cubic rhodium silicide (100)/sillenite-type bismuth silicon oxide (100) interface by r2SCAN+rVV10 (remark: this method failed a lab check: work of separation) => work of separation 1.30 J m⁻²